First-principles data

DFT-r2SCAN predicts that NaMg2IO6 (Pnnm, orthorhombic) has a shortest I–O distance of 1.84 Å, a shortest Mg–O distance of 2.06 Å and a shortest Na–O distance of 2.06 Å.

DFT-r2SCAN predicts that Zn8Si (I4/mmm, tetragonal) has a shortest Zn–Zn distance of 2.72 Å and a shortest Zn–Si distance of 2.73 Å.

DFT-r2SCAN predicts that Ca6Cr2N6H (R-3, rhombohedral) has a shortest Cr–N distance of 1.80 Å, a shortest Ca–N distance of 2.46 Å and a shortest Ca–H distance of 2.64 Å.

r2SCAN+U gives K2CuMnCl6 (I4/mmm, tetragonal) a shortest Cu–Cl distance of 2.32 Å, a shortest Mn–Cl distance of 2.41 Å and a shortest K–Cl distance of 3.43 Å.

DFT-r2SCAN gives BaPtAgIn (R3m, rhombohedral) a shortest Pt–In distance of 2.74 Å, a shortest Ag–In distance of 2.84 Å and a shortest Ba–Pt distance of 3.28 Å.

DFT-r2SCAN gives ZrCu4Al (P6/mmm, hexagonal) a shortest Cu–Cu distance of 2.38 Å, a shortest Cu–Al distance of 2.71 Å and a shortest Zr–Cu distance of 2.87 Å.

DFT-r2SCAN predicts that RbCd(NO2)3 (R3) has a shortest N–O distance of 1.24 Å, a shortest Cd–O distance of 2.43 Å and a shortest Rb–O distance of 3.05 Å.

DFT-r2SCAN gives SrAg2Zn2 (P4/nmm, tetragonal) a shortest Ag–Zn distance of 2.58 Å and a shortest Sr–Ag distance of 3.45 Å.

DFT-r2SCAN gives Ti5Nb5Si6 (Amm2, orthorhombic) a shortest Ti–Ti distance of 2.54 Å, a shortest Nb–Si distance of 2.58 Å and a shortest Ti–Si distance of 2.60 Å.

DFT-r2SCAN predicts that Rh4ZnGe2 (P4/mmm, tetragonal) has a shortest Rh–Ge distance of 2.52 Å and a shortest Rh–Zn distance of 2.55 Å.

DFT-r2SCAN gives Sc3Ru3Sn2Si (P-62m, hexagonal) a shortest Ru–Si distance of 2.43 Å, a shortest Sc–Si distance of 2.72 Å and a shortest Ru–Sn distance of 2.85 Å.

DFT-r2SCAN gives BaCu2Ga (R-3m) a shortest Cu–Ga distance of 2.49 Å and a shortest Ba–Cu distance of 3.15 Å.